Simulation summary

rhombohedral titanium(III) fluoride (space group R-3c, #167) by vdW-DF-cx -> site-resolved spin magnetic moment of Ti 0.72 μB